## Ni$_{4}$Ti$_{3}$Zn(01-12) slab (space group R-3m), half a plane of Ni termination above Ni and 2 Ti and, on the other side, half a plane of Ni termination above TiZn
r2SCAN meta-GGA results
γ$_{avg}$: 2.17 J/m²
mean direction-averaged surface stress (tensile positive): 2.2 N/m

## Cu$_{2}$GeMgSe$_{4}$ (space group I-42m)
r2SCAN meta-GGA results
V/N: 22.6 A^3/atom

## CCr$_{2}$Si$_{2}$Y$_{2}$(100) slab (space group C2/m), Y termination above C and, on the other side, Si termination above Cr
r2SCAN meta-GGA results
γ$_{avg}$: 1.99 J/m²
mean direction-averaged surface stress (tensile positive): 0.8 N/m

## Al$_{4}$O$_{8}$Si (space group C2/m), fluorine on the oxygen site, site 4i at 0.16 0 0.21, in the growth that favours it most
r²SCAN with HSE06 band edges results
defect formation energy ΔH$_{D}$,q (q = +1, E$_{F}$ = E$_{V}$): -2.92 eV
defect formation energy ΔH$_{D}$,q (q = 0, E$_{F}$ = E$_{V}$): 3.46 eV
defect formation energy ΔH$_{D}$,q (q = -1, E$_{F}$ = E$_{V}$): 8.83 eV

## zircon-type ZrSiO$_{4}$, phosphorus-yttrium pair (P$_{\mathrm{Si}}$–Y$_{\mathrm{Zr}}$)
HSE06 hybrid DFT results
E$_{b}$ (positive means attraction) for E$_{F}$ at the VBM: 0.16 eV
E$_{b}$ (positive means attraction) for E$_{F}$ at midgap: 0.45 eV
E$_{b}$ (positive means attraction) for neutral defects: 6.12 eV

## In2Si1.3Ge0.7O7 (space group C2/m), random alloy
HSE06 hybrid DFT results
calculated band gap including spin-orbit coupling: 4.39 eV
calculated lowest direct bandgap: 4.43 eV
calculated E$_{g}$ bowing factor: 0.17 eV

## cotunnite-type CaH2 (space group Pnma), interstitial H
r²SCAN with HSE06 band edges results
transition level (+1/-1) above E$_{v}$: 2.37 eV
transition level (+1/-1) below E$_{c}$: 1.69 eV

## rutile germania (space group P4$_{2}$/mnm), fluorine-gallium pair (F$_{\mathrm{O}}$–Ga$_{\mathrm{Ge}}$)
HSE06 hybrid DFT results
spin magnetic moment in the 0 charge state: 0 μB

## N$_{3}$ScY$_{2}$(010) slab (space group Immm), N3ScY2 termination above N3ScY2, from the bulk band edges
HSE06 hybrid DFT results
E$_{vac}$ − E$_{CBM}$: 2.71 eV

## NiSbSe$_{4}$ (space group P2/m)
r²SCAN+rVV10 results
monolayer thickness t (top to bottom atomic plane): 3.07 Å
interlayer spacing in the crystal: 5.94 Å
closest interlayer contact distance: 3.44 Å

## YSO (Y$_{2}$SiO$_{5}$) (space group P2$_{1}$/c), oxygen vacancy, site 4e at 0.29 0.07 0.34
r²SCAN with HSE06 band edges results
ZPL position for electron capture by a center of charge +1: 3.34 eV
E$_{rel}$ (e⁻ capture at q = +1): 1.35 eV
mean phonon energy E$_{ph}$ for capture of an electron by the +1 charge state: 63 meV
Huang–Rhys factor S (lower bound, electron capture, q = +1): 21.4
classical energy barrier to non-radiative electron capture by the defect in charge state +1: 0.74 eV
vertical emission energy for radiative electron capture by the +1 state: 2.00 eV

## CdCsH$_{5}$Rb$_{2}$ (space group I4/mcm), lithium on the cadmium site, in equilibrium with the phases into which the crystal would decompose
r²SCAN with HSE06 band edges results
remark: further charges may be stable
formation energy with the Fermi level at midgap: 0.95 eV

## InSiS3 (space group P-31m), (2-1-15) surface, ending in S (out of In2S6) over 3 S (out of In2S6), Si, In2S3 (out of In2S6), Si, Si, In2S5 (out of In2S6) and Si
r²SCAN+rVV10 results
vertical relaxation of surface sulfur (negative towards the centre of the slab): 0.70 Å

## KDy(SO$_{4}$)$_{2}$·H$_{2}$O(011) slab (space group P2$_{1}$/c), H termination above 2 O (out of O$_{2}$H), half a plane of K$_{2}$O$_{2}$H$_{2}$, H (out of O$_{2}$H) and O, from the bulk band edges
r2SCAN meta-GGA results
remark: 4f levels left out
VBM depth below vacuum: 7.36 eV

## K2LiAlH6 (space group R-3m), (0001) surface, ending in half a plane of Li over KH3, from the bulk band edges
r2SCAN meta-GGA results
VBM depth below vacuum: 2.82 eV

## corderoite (Cl$_{2}$Hg$_{3}$S$_{2}$), (100)-oriented surface, 2 Cl termination above 2 Hg, from the bulk band edges
HSE06 hybrid DFT results
E$_{vac}$ − E$_{CBM}$: 4.66 eV

## Br$_{9}$Cr$_{2}$Cs$_{3}$(10-11) slab (space group P6$_{3}$/mmc), Br termination above Cs
r²SCAN+U+rVV10 results
sphere-integrated magnetisation of the outermost chromium atoms: 2.86 μB

## Mo0.25Nb0.75Se2 (space group R3m), random alloy
r²SCAN+rVV10 results
mean absolute spin magnetic moment within Mo atomic spheres: 0.28 μB
mean absolute spin magnetic moment within Nb atomic spheres: 0.27 μB

## AsPd$_{5}$(110) slab (space group C2/m), Pd termination above Pd, As, Pd, Pd and Pd
r2SCAN meta-GGA results
vertical relaxation of surface palladium (negative towards the centre of the slab): -0.23 Å

## silver tetraiodozincate (Ag$_{2}$ZnI$_{4}$) (space group Pmn2$_{1}$), (010)-oriented surface, Ag$_{2}$I$_{2}$ termination above Zn, from the bulk band edges
HSE06 hybrid DFT results
E$_{vac}$ − E$_{CBM}$: 3.49 eV

## B$_{2}$BiLuO$_{6}$ (space group R-3), boron vacancy, in the growth that favours it most
r²SCAN with HSE06 band edges results
defect formation energy ΔH$_{D}$,q (q = +3, E$_{F}$ = E$_{V}$): 1.97 eV
defect formation energy ΔH$_{D}$,q (q = +2, E$_{F}$ = E$_{V}$): 2.13 eV
defect formation energy ΔH$_{D}$,q (q = +1, E$_{F}$ = E$_{V}$): 2.83 eV
defect formation energy ΔH$_{D}$,q (q = 0, E$_{F}$ = E$_{V}$): 4.26 eV
defect formation energy ΔH$_{D}$,q (q = -1, E$_{F}$ = E$_{V}$): 5.74 eV
defect formation energy ΔH$_{D}$,q (q = -2, E$_{F}$ = E$_{V}$): 7.72 eV

## AsCdPSi (space group Cc), oxygen on the phosphorus site
r²SCAN with HSE06 band edges results
transition level (+1/-1) above E$_{v}$: 1.20 eV
transition level (+1/-1) below E$_{c}$: 0.61 eV

## germanium(IV) sulfide (GeS$_{2}$) (space group I-42d)
r2SCAN meta-GGA results
calculated bandgap energy: 2.96 eV
experiment: GeS2 (phase not stated): band gap = 3.4 eV

## Ba$_{3}$O$_{9}$W$_{2}$ (space group R-3m), oxygen vacancy, site 18h at 0.16 0.84 0.56
DD-RSH-CAM results
remark: further charges may be stable; By its imaginary polar vibration the perfect crystal would distort at 0 K, and these numbers are for the undistorted form
double donor level (+2/+1) above E$_{v}$: 4.37 eV
double donor level (+2/+1) below E$_{c}$: 0.85 eV
donor level (+1/0) above E$_{v}$: 4.65 eV
donor level (+1/0) below E$_{c}$: 0.57 eV